Compound & Symmetry & Case & Method & Mean E$_{B}$(O 1s) with the core hole included [eV] & ΔE$_{B}$ of O 1s (max − min over sites) [eV] \\
\hline
potassium metasilicate (K$_{2}$SiO$_{3}$) & C2/m, monoclinic & element: O & r2SCAN, with a core hole & 528.84 & 1.56 \\